{"compound": "amorphous InGaZnO4 (cooled at 270 K/ps)", "system": "O atom (neighbours Ga at 1.80 Å (which has 4 O), Zn at 1.94 Å (4 O), In at 2.12 Å (5 O)), defect-free, quenched sample 2, 1 eV broadening, energy scale calibrated to ZnO's measured peak", "method": "r²SCAN with a full core hole", "remark": "not checked against measurements; a learned potential made the glass", "O K-edge XAS peak cross-section (1st of 4 peaks) [Mb]": 0.97, "peak absorption cross section at the oxygen K edge (2nd peak out of 4) [Mb]": 0.73, "O K-edge NEXAFS cross section at the 3rd of 4 maxima [Mb]": 0.58, "σ_abs at the 4th of 4 O K-edge maxima [Mb]": 0.41}